{"formula": "hydroxylated m-HfO2(-111) slab carrying 2.3 terminal OH and 2.3 bridging OH groups per square nanometre", "case": "reaction O-AlEt2* + H2O → O-AlEt(OH)* + C2H6 (co-reactant's ligand exchange; following O-H* + AlEt3 → O-AlEt2* + C2H6; the grafted Al is bonded to one O and one OH of the surface), 1.31 nm² supercell", "xc": "rev-vdW-DF2//r2SCAN+rVV10", "remark": "r2SCAN+rVV10 missed its lab check on barriers; a higher saddle may lie on the way; the barrier may be largely the molecule's release from another site", "activation barrier (from the adsorbed state) [eV]": 1.00, "transition-state energy (relative to the separated reactants) [eV]": -0.29, "reverse barrier (from the adsorbed products) [eV]": 2.15}
{"formula": "V_Ga near the SiO2/GaN(1-100) interface", "case": "6.2 Å into the GaN from interface 2, at a site bonded to 4 N, Fermi level at the VBM of GaN, against α-Ga", "xc": "r2SCAN meta-GGA", "remark": "one site in one model; not checked against measurements", "formation energy (charge 0) [eV]": 7.43, "formation energy (charge -1) [eV]": 8.40, "formation energy (charge -2) [eV]": 9.86, "formation energy (charge -3) [eV]": 11.79}
{"formula": "interstitial H near the interface of HfO2 on In-terminated InAs(001)", "case": "2.1 Å into the InAs from interface 1, the upper cation-terminated (001) face of InAs against HfO2, bonded to 1 As at charge +1, bonded to 1 In at charge -1", "xc": "TASK", "remark": "one site in one model; the same calculation in HSE06 missed its lab check", "effective correlation energy U (charge 0) [eV]": -0.55}
{"formula": "α-AlF3", "sg": "R-3c", "case": "Bi on Al's site", "xc": "HSE06 hybrid DFT", "distance from the Bi atom to its nearest neighbour, F (charge +2) [Å]": 1.97, "displacement of the Bi atom from the lattice site (charge +2) [Å]": 0.00, "distance from the Bi atom to its nearest neighbour, F (charge +1) [Å]": 2.07, "displacement of the Bi atom from the lattice site (charge +1) [Å]": 0.01, "distance from the Bi atom to its nearest neighbour, F (charge 0) [Å]": 2.18, "displacement of the Bi atom from the lattice site (charge 0) [Å]": 0.03}
{"formula": "gaseous SnH2Ph", "case": "name: dihydrido(phenyl)tin", "xc": "binary-encounter-Bethe (BEB) theory on G0W0 levels//ωB97X-D3(BJ)", "remark": "this method missed its lab check", "peak total electron-impact ionization cross section [Å²]": 19.4}
{"formula": "splitting of surface-bound SiBr into adsorbed bromine and silicon atoms on Mo(111)", "xc": "harmonic transition-state theory on r2SCAN+rVV10//rev-vdW-DF2", "remark": "the same calculation in rev-vdW-DF2 missed its lab check on barriers; no saddle, as the path falls straight to the products; a reactant or product has no intact minimum", "log10 of the backward rate constant in s⁻¹ (300 °C, per site at unit coverages)": -2.2}
{"formula": "elementary step Ru(PF3)4* → Ru(PF3)3* + PF3* on RuAl(110) with mixed Al/Ru termination", "xc": "harmonic transition-state theory on rev-vdW-DF2", "remark": "this method missed its lab check on barriers", "log10 of the forward rate constant in s⁻¹ (200 °C)": 8.0, "log10 of the forward rate constant in s⁻¹ (300 °C)": 8.8, "log10 of the forward rate constant in s⁻¹ (400 °C)": 9.5, "log10 of the backward rate constant in s⁻¹ (300 °C, per site at unit coverages)": 0.2}
{"formula": "F⁻-mediated splitting of MoO2(OH)-OMoO2OH (MoO3 model cluster) at its Mo–O bond under aqueous conditions", "case": "4 additional explicit water molecules, 1 M etchant, pathway in which the metal first binds the incoming group", "xc": "r2SCAN-D4/SMD//B3LYP-D4", "remark": "this method missed its lab check; the change with temperature is unreliable; the metal has fewer neighbors than in many solids, so may react far more easily than its film; the metal may hold too few waters; ωB97M-V's barriers on metals are below measured ones; forms with a further bridge, which can be much lower, were left out", "log10 of the Eyring rate per bond in s⁻¹ (80 °C, 1 mol/L of etchant)": 8.6}
{"formula": "Si3H8* → SiH3SiHSiH3* + H* on Ru/Si-terminated RuSi(110) (CsCl-type) with 14.4 Si per nm² already adsorbed", "case": "surface cell area 0.97 nm²", "xc": "harmonic transition-state theory on RPBE//rev-vdW-DF2", "remark": "the surface itself rearranges", "log10 of the backward rate constant in s⁻¹ (300 °C, per site at unit coverages)": 2.8, "log10 of the reaction probability per collision from the gas (300 °C)": -12.7}
{"formula": "otherwise clean Si(001)-2×1", "case": "reaction F* + H* → HF(g) (recombinative desorption) at facing atoms of two dimer rows (Si-F and Si-H), 2.36 nm² cell", "xc": "r2SCAN+rVV10", "remark": "this method missed its lab check on barriers; a state with two lone dangling bonds may have a lower, spin-polarized form", "activation barrier [eV]": 3.07, "reverse barrier (from the adsorbed products) [eV]": 0.49}
{"formula": "Ga-Zn-O in the amorphous phase (Ga:Zn at. ratio 1:2)", "case": "O atom (bonded to 1 Ga and 3 Zn; 2.62 Å from the defect) at an O vacancy holding one H (charge -1; as H on metal; the missing O was bonded to 1 Ga and 2 Zn; nearest metals Zn at 1.5 Å, Ga at 1.6 Å, Zn at 1.9 Å, Ga at 3.2 Å and Zn at 3.2 Å)", "xc": "r2SCAN meta-GGA", "remark": "not checked against measurements; a learned potential made the glass; metals trap two of the electrons, and in HSE06 such forms are almost never as stable as charge +1; without the cell's charged background, about 0.2 eV higher per unit of positive charge; with the core hole its sign may differ", "initial-state O 1s binding-energy shift (relative to its element's mean in the defect-free film) [eV]": -0.42, "initial-state O 1s binding-energy shift (relative to the same atom without the defect) [eV]": -0.09}
{"formula": "α-cristobalite SiO2(101) with 4.9 single silanols per nm²", "case": "reaction O-Mn(C5H5)* + H2S → O-Mn(SH)* + CpH (co-reactant's ligand exchange; following O-H* + MnCp2 → O-Mn(C5H5)* + CpH; the grafted Mn is bonded to one O and one OH of the surface), 1.63 nm² cell", "xc": "transition-state theory on RPBE//r2SCAN+rVV10", "remark": "r2SCAN+rVV10 missed its lab check on barriers; the reference surface isn't in its lowest form; the reference surface relaxed to a lower form", "log10 of the rate of crossing the barrier in s⁻¹ (from the gas at 1 Torr, per free site, 100 °C)": -0.3, "log10 of the rate of crossing the barrier in s⁻¹ (from the gas at 1 Torr, per free site, 200 °C)": 0.2, "log10 of the rate of crossing the barrier in s⁻¹ (from the gas at 1 Torr, per free site, 300 °C)": 0.5, "log10 of the rate of crossing the barrier in s⁻¹ (from the gas at 1 Torr, per free site, 400 °C)": 0.8}
{"formula": "N(ads) on bare Ru(10-10), atomic adsorption", "case": "coverage of 1.09 nm⁻²", "xc": "RPBE", "shortest bond from adsorbate N to surface Ru [Å]": 1.92}
{"formula": "slab of hexagonal wurtzite Al0.86B0.14N(0001) in contact on both sides with the Mo-terminated surface of short-circuited MoN(0001) electrodes", "case": "8-cation-plane film, minority cations ordered in zigzag chains, NiAs-prototype MoN strained to the film's in-plane lattice, single domain", "xc": "PBEsol on r2SCAN+rVV10 geometries", "remark": "not checked against measurements; the electrode is strained by up to 6.4%; an interface reacted", "out-of-plane electric field in the film (negative if it opposes the polarization) [MV/cm]": 1.0}
{"formula": "In-Ga-O in the amorphous phase (In:Ga at. ratio 1:5)", "case": "Ga atom (bonded to 4 O; to 5 O without the defect; 3.94 Å from the defect) at interstitial H (charge -1; as a hydroxyl; nearest metals Ga at 2.6 Å, In at 2.7 Å, Ga at 2.8 Å, Ga at 2.9 Å and Ga at 3.2 Å)", "xc": "r2SCAN meta-GGA", "remark": "not checked against measurements; a learned potential made the glass; metals trap two of the electrons, and in HSE06 such forms are almost never as stable as charge +1; includes a lasting rearrangement of the glass; without the cell's charged background, about 0.2 eV higher per unit of positive charge; with the core hole its sign may differ", "initial-state Ga 1s binding-energy shift (relative to its element's mean in the defect-free film) [eV]": 0.56, "initial-state Ga 1s binding-energy shift (relative to the same atom without the defect) [eV]": 0.40}
{"formula": "boron nitride", "sg": "F-43m, No. 216", "case": "vanadium dopant on a B site, spin-3/2 defect with charge -1 in a roughly C_3v configuration", "xc": "HSE06 hybrid DFT", "net spin on all the B atoms [electrons]": 0.42, "net spin on all the N atoms [electrons]": 0.34, "net spin on all the V atoms [electrons]": 2.25}
{"formula": "Si-substituted InAlP2 (P-4m2, 12.5% of the In sublattice, dopant concentration 1.4×10²¹ cm⁻³)", "case": "atomically ordered alloy, neutral dopants on a regular lattice, r2SCAN cell of the dopant-free crystal, SOC off", "xc": "r2SCAN meta-GGA", "remark": "the same calculation in HSE06 missed its lab check; the sampled k-points may miss some valleys", "optical effective mass of the electrons [m_e]": 0.449, "unscreened plasma energy [eV]": 2.04}
{"formula": "β-Si3N4(0001) slab with 6.0 NH2 and 6.0 NH surface sites per nm²", "case": "reaction N-Ti(NH2)(NMe2)2* + NH3 → N-Ti(NH2)2(NMe2)* + HNMe2 (co-reactant's ligand exchange; following N-H* + Ti(NMe2)4 → N-Ti(NMe2)3* + HNMe2 and then N-Ti(NMe2)3* + NH3 → N-Ti(NH2)(NMe2)2* + HNMe2; the grafted Ti is bonded to one NH of the surface), 1.50 nm² supercell", "xc": "HSE06-D3(BJ)//r2SCAN+rVV10 with a CCSD(T) cluster correction", "remark": "r2SCAN+rVV10 missed its lab check on barriers", "activation barrier (from the adsorbed state) [eV]": 1.07, "transition-state energy (relative to the separated reactants) [eV]": 0.75, "reverse barrier (from the adsorbed products) [eV]": 0.48, "overall barrier (largest rise from any state to a later one, desorption included) [eV]": 1.07}
{"formula": "reaction (Cp)* → cyclo[CCHCHCHCH]* + H* on Si-terminated NiSi2(111) precovered with 5.2 CH3 per nm²", "case": "surface cell area 1.15 nm²", "xc": "RPBE//rev-vdW-DF2", "activation barrier from the adsorbed reactant [eV]": 1.49, "reverse activation barrier from the separately adsorbed products [eV]": 1.22, "energy of the transition state less that on the clean surface, both relative to the gas [eV]": 0.87}
{"formula": "(100) HfF4", "case": "ligand transfer F* + Al(CH3)3 → CH3* + AlF(CH3)2, which hands CH3 to a top Hf atom (originally bonded to 6 F; already with 2 CH3 in place of as many F), 1.52 nm² surface cell", "xc": "RPBE//r2SCAN+rVV10", "remark": "not checked against measurements; the ligand ends on another atom; the product has a lower form", "reaction energy (from the separated reactants to the separated products) [eV]": 1.19}
{"formula": "B4 zinc oxide", "case": "Au dopant on a Zn site (Au_Zn), charge state +1, Au relaxed off-center", "xc": "r2SCAN meta-GGA", "remark": "sensitive to a small gap between the defect's levels", "stretching force constant between Au and O (the 2 nearest O among the neighbors of Au and of its starting site) [eV/Å²]": 13.8, "stretching force constant between Au and O (the 3rd to 4th nearest O among the neighbors of Au and of its starting site) [eV/Å²]": 1.5}
{"formula": "pristine (111) facet of Ag", "case": "ordered monolayer of the alkyne C14H26 (R-C≡CH → RCC* + ½ H2, R = dodecyl), molecular coverage 5.56 nm⁻², 2 per periodic cell", "xc": "rev-vdW-DF2", "remark": "this kind of calculation missed its lab check", "monolayer thickness (from the uncoated surface's top atom to the molecules', not counting H) [Å]": 17.2}
{"formula": "isolated Ni adatom on 2% biaxially compressed free-standing monolayer 2H-WS2", "xc": "r2SCAN+rVV10 with spin–orbit coupling", "remark": "such values missed their lab check", "transition level above valence band (+1/0) [eV]": -0.27, "transition level below conduction band (+1/0) [eV]": 2.03, "transition level relative to the vacuum level (+1/0) [eV]": -5.92}
{"formula": "the gas-phase protolysis RhF6 + HCOOH → Rh(HCOO)F5 + HF", "xc": "transition-state theory with Eckart tunneling on ωB97M-V//ωB97X-D3(BJ)", "remark": "this method missed its lab check on rates; another path may be far faster", "log10 of the reaction probability per collision (100 °C, high-pressure limit)": -13.4, "log10 of the reaction probability per collision (200 °C, high-pressure limit)": -11.3, "log10 of the reaction probability per collision (300 °C, high-pressure limit)": -9.9, "log10 of the reaction probability per collision (400 °C, high-pressure limit)": -9.0}